{"formula": "Sc4Ni2RuIn", "sg": "R-3m, no. 166", "xc": "r2SCAN meta-GGA", "CIELAB lightness": 71, "CIELAB a*": -4, "CIE b*": -1, "C*ab": 4}
{"formula": "PrIrP", "sg": "I41md, no. 109", "xc": "r2SCAN meta-GGA", "free-carrier plasma frequency [eV]": 3.40, "r.m.s. Fermi speed [×10⁵ m/s]": 4.12, "ρλ [×10⁻¹⁶ Ω m²]": 18.4, "plasma frequency along the direction where it is lowest [eV]": 3.14, "ωp,max [eV]": 3.52, "product of bulk resistivity and mean free path (ρ0λ) along the optimal axis [×10⁻¹⁶ Ω m²]": 16.8}
{"formula": "MnNi4Zn5", "sg": "P4/mmm, no. 123", "xc": "r2SCAN meta-GGA", "Ni–Zn nearest-neighbor distance [Å]": 2.48, "Mn–Zn nearest-neighbor distance [Å]": 2.71}
{"formula": "IrPTe", "sg": "Pbca, no. 61", "xc": "r2SCAN + spin-orbit coupling", "band gap Eg including spin-orbit coupling (r2SCAN) [eV]": 1.06}
{"formula": "GaNbVO6", "sg": "P42nm", "xc": "r2SCAN+U", "V–O nearest-neighbor distance [Å]": 1.90, "Nb–O nearest-neighbor distance [Å]": 1.93, "Ga–O nearest-neighbor distance [Å]": 1.95}
{"formula": "AcCoIO6", "sg": "P312, no. 149", "xc": "r2SCAN shifted to the HSE06 gap", "zero-frequency electronic refractive index": 1.90, "clamped-ion dielectric permittivity ε(∞)": 3.61, "refractive index at 589 nm": 1.94, "optical birefringence (λ → ∞)": 0.070, "birefringence value (Δn) at λ = 589 nm": 0.096, "Vd": 23}
{"formula": "Na2RhH5", "sg": "Pnma, no. 62", "xc": "r2SCAN meta-GGA", "effective electron mass in the b direction [m_0]": 0.40, "electron effective mass along the a axis [m_0]": 1.1, "electron effective mass along c [m_0]": 4.1}
{"formula": "MnNi9Ga2", "sg": "P4/mmm, no. 123", "xc": "r2SCAN meta-GGA", "worst-axis ρ0λ [×10⁻¹⁶ Ω m²]": 13.4, "current spin polarization [%]": 47}
{"formula": "VNi2Ir8", "sg": "C2/m, no. 12", "xc": "r2SCAN meta-GGA", "Fermi-level density of states g(EF) in the presence of SOC [per eV per atom]": 0.92, "E_coh (SOC) [eV per atom]": 6.06}
{"formula": "Li2CaNpSe4", "sg": "P2/m, no. 10", "xc": "r2SCAN meta-GGA", "maximum spin moment within an atomic sphere [Bohr magnetons]": 3.06}
{"formula": "MnPdRhS4", "sg": "Imma", "xc": "r2SCAN meta-GGA", "bulk modulus [GPa]": 103}
{"formula": "Cs2CeCu2Se4", "sg": "C2/m, no. 12", "xc": "r2SCAN+rVV10", "energy above the convex hull [meV atom⁻¹]": 0.0, "cohesive energy of the solid [eV per atom]": 4.07, "calculated density [g/cm³]": 5.66}